Computed values

formula	space group	system	functional	remark	result
Ag4RuY5	-	(101) film, thickness ≈ 10 Å, indices referred to the ordered cell	r²SCAN	-	work function φ 3.38 eV
AlW	-	(001) film, slab thickness ca. 12 Å, Miller indices {100} in the underlying cubic lattice, Pt substitution at the outermost Al positions	HSE	-	D(E) averaged from about 0.2 eV below to about 0.2 eV above EF 0.540 states/eV per atom
Pd3V	Pm-3m, No. 221	-	HSE	doubtful	enthalpy of formation -0.44 eV atom⁻¹
In2Te3	P1, No. 1	substitutional zinc on the indium site (Zn(In)) (4-fold site), 1 out of 14	HSE06+D3(BJ)	doubtful	substitution energy E_sub 0.49 eV
AuKRbP	Ama2, No. 40	substitutional silicon on the phosphorus site (Si(P)), 1 out of 8	GGA-PBEsol	-	total spin moment per cell 1 μ_B; largest on-site spin moment 0.180 μ_B
(11-20) NiMnF6 surface	R-3, No. 148	thickness t = 4.9 Å	LDA+U	doubtful: it includes the strain energy of another functional's geometry	surface energy per unit area 1.16 J m⁻²
PuSbTe	P4/nmm	(100) surface, 8.5 Å film	GGA-PBEsol	-	mean distance to the closest neighbouring atom 2.984 angstrom; slab thickness between the outermost nuclei 6.784 angstrom; minimum distance between any two atoms 2.938 angstrom
TiTaMoRu	F-43m	Hf substituting for Mo, 1 in 8	r²SCAN+SOC	-	substitution energy E_sub 0.91 eV